Computed values

With GGA-PBEsol, we obtain for the (010) surface of HfZrCN in P21/m (6.5 Å film) an average nearest-neighbor distance of 2.134 angstrom, a film thickness (nucleus to nucleus) of 4.800 angstrom and a minimum atomic pair distance r_min of 2.095 angstrom.

With PBE+D3(BJ), we obtain for a two-dimensional (2D) nanosheet of O1-cobalt(IV) oxide (3 layers) an average nearest-neighbor distance of 1.877 angstrom, a thickness t measured between outermost atomic centres of 10.75 angstrom and an average layer-to-layer distance of 4.433 angstrom.

With PBE+D3(BJ), we obtain for a two-dimensional (2D) nanosheet of silver(I) nitrite (AgNO2) in Imm2 (2 layers) an average nearest-neighbor distance of 1.469 angstrom, a thickness t measured between outermost atomic centres of 6.048 angstrom and an average layer-to-layer distance of 3.654 angstrom.

With r²SCAN, we obtain for the (010) facet of In2GaAlP4 in Cm (6.0 Å film) an average nearest-neighbor distance of 2.392 angstrom, a film thickness (nucleus to nucleus) of 4.543 angstrom and a minimum atomic pair distance r_min of 2.310 angstrom.